* monoclinic SrSbAs (P2_1/m, no. 11): r²SCAN+rVV10 Sb 5s electron count per atom (filled states) 1.7, Sb 5s-band center vs. EF (occupied states) -9.67 eV, Sb 5p electron count per atom (filled states) 3.3, As 4s electron count per atom (filled states) 1.7, As 4s-band center vs. EF (occupied states) -10.46 eV, As 4p electron count per atom (filled states) 4.4
* Gd2Ge2O7 (C2/m): r2SCAN Gd 5d electron count per atom (filled states) 1.1, Gd 5d-band center vs. VBM (occupied states) -2.31 eV, Gd 4f electron count per atom (filled states) 7.1, Gd 4f-band center vs. VBM (occupied states) -1.88 eV, Ge 4s electron count per atom (filled states) 0.5, Ge 4s-band center vs. VBM (occupied states) -6.71 eV
* tetragonal Rh2IrPt (P4/mmm, no. 123): r2SCAN Rh 4d electron count per atom (filled states) 8.2, Rh 4d-band center vs. EF (occupied states) -3.13 eV, Ir 5d electron count per atom (filled states) 7.8, Ir 5d-band center vs. EF (occupied states) -3.97 eV, Pt 5d electron count per atom (filled states) 8.9, Pt 5d-band center vs. EF (occupied states) -3.69 eV
* rhombohedral La3MnFe8 (R3m, no. 160): r2SCAN La 5d electron count per atom (filled states) 2.9, La 5d-band center vs. EF (occupied states) -2.39 eV, La 4f electron count per atom (filled states) 0.3, La 4f-band center vs. EF (occupied states) -1.54 eV, Mn 3d electron count per atom (filled states) 5.5, Mn 3d-band center vs. EF (occupied states) -2.73 eV
* cubic CrCu4Sn (F-43m, no. 216): r2SCAN Cr 3d electron count per atom (filled states) 5.0, Cr 3d-band center vs. EF (occupied states) -1.81 eV, Cu 3d electron count per atom (filled states) 9.8, Cu 3d-band center vs. EF (occupied states) -3.17 eV, Sn 5s electron count per atom (filled states) 1.5, Sn 5s-band center vs. EF (occupied states) -8.08 eV
* monoclinic Na3B5O8S (P2_1/c, no. 14): r2SCAN B 2p electron count per atom (filled states) 1.2, B 2p-band center vs. VBM (occupied states) -6.41 eV, O 2p electron count per atom (filled states) 4.9, O 2p-band center vs. VBM (occupied states) -4.52 eV, S 3p electron count per atom (filled states) 4.9, S 3p-band center vs. VBM (occupied states) -1.11 eV
* tetragonal Rb4U3Se10 (I4/mmm, no. 139): r²SCAN+rVV10 Rb 4p electron count per atom (filled states) 6.0, Rb 4p-band center vs. EF (occupied states) -10.39 eV, U 6d electron count per atom (filled states) 2.8, U 5f electron count per atom (filled states) 2.9, U 5f-band center vs. EF (occupied states) -0.88 eV, Se 4p electron count per atom (filled states) 4.4
* monoclinic W3MoAl (C2/m, no. 12): r2SCAN W 5d electron count per atom (filled states) 5.0, W 5d-band center vs. EF (occupied states) -2.71 eV, Mo 4d electron count per atom (filled states) 5.3, Mo 4d-band center vs. EF (occupied states) -2.62 eV, Al 3p electron count per atom (filled states) 2.4, Al 3p-band center vs. EF (occupied states) -3.41 eV
* monoclinic V6MoCr3 (P2_1/m, no. 11): r2SCAN V 3d electron count per atom (filled states) 3.9, V 3d-band center vs. EF (occupied states) -1.54 eV, Mo 4d electron count per atom (filled states) 5.5, Mo 4d-band center vs. EF (occupied states) -2.23 eV, Cr 3d electron count per atom (filled states) 5.2, Cr 3d-band center vs. EF (occupied states) -1.65 eV
* rhombohedral Hf2GeAs (R-3m, no. 166): r2SCAN As 4s electron count per atom (filled states) 1.5, As 4s-band center vs. EF (occupied states) -12.24 eV, As 4p electron count per atom (filled states) 3.8, As 4p-band center vs. EF (occupied states) -4.22 eV
* rhombohedral Sc4Pd3Ge (R-3m, no. 166): r2SCAN Sc 3d electron count per atom (filled states) 1.8, Sc 3d-band center vs. EF (occupied states) -2.45 eV, Pd 4d electron count per atom (filled states) 9.3, Pd 4d-band center vs. EF (occupied states) -3.68 eV, Ge 4s electron count per atom (filled states) 1.5, Ge 4s-band center vs. EF (occupied states) -8.97 eV
* La3MgN (Pm-3m): r²SCAN+rVV10 La 5d electron count per atom (filled states) 2.1, La 5d-band center vs. EF (occupied states) -1.23 eV, La 4f electron count per atom (filled states) 0.1, La 4f-band center vs. EF (occupied states) -1.67 eV, N 2p electron count per atom (filled states) 3.9, N 2p-band center vs. EF (occupied states) -2.80 eV
* monoclinic K3CePm2Se6 (C2/m, no. 12): r²SCAN+rVV10 Se 4p electron count per atom (filled states) 4.9, Se 4p-band center vs. VBM (occupied states) -2.73 eV
* monoclinic La8NiRuRh2 (P2/m, no. 10): r2SCAN Ru 4d electron count per atom (filled states) 7.4, Ru 4d-band center vs. EF (occupied states) -2.21 eV, Rh 4d electron count per atom (filled states) 8.3, Rh 4d-band center vs. EF (occupied states) -2.95 eV
* LaPt4Si12 (Im-3): r2SCAN Si 3p electron count per atom (filled states) 2.7, Si 3p-band center vs. EF (occupied states) -3.47 eV
* tetragonal La2NiRh3As4 (P-4m2, no. 115): r2SCAN Rh 4d electron count per atom (filled states) 8.3, Rh 4d-band center vs. EF (occupied states) -2.87 eV, As 4s electron count per atom (filled states) 1.5, As 4s-band center vs. EF (occupied states) -11.76 eV, As 4p electron count per atom (filled states) 3.5, As 4p-band center vs. EF (occupied states) -4.09 eV